First-principles data

With LAK ΔSCF on r2SCAN geometries, we obtain for a Zn atom (neighbours O at 1.93, 1.96, 2.17 and 2.38 Å; H at 1.66 Å; nearest metal In at 2.65 Å; 1.66 Å from the defect) at an O vacancy holding one H (charge -1; as H on metal; the missing O was bonded to 1 In, 1 Ga and 1 Zn; nearest metals Zn at 1.6 Å, In at 2.0 Å, Ga at 2.5 Å, Zn at 3.1 Å and Zn at 3.5 Å) in amorphous phase of InGaZnO4 (270 K/ps quench) (remark: not checked against measurements; a learned potential made the glass; it may ionize in a larger cell; metals trap two of the electrons, and in HSE06 such forms are almost never as stable as charge +1; includes a lasting rearrangement of the glass; without the cell's charged background, about 0.2 eV higher per unit of positive charge) a Zn 2p chemical shift in binding energy, referenced to the average of all Zn sites in the defect-free film of 0.25 eV.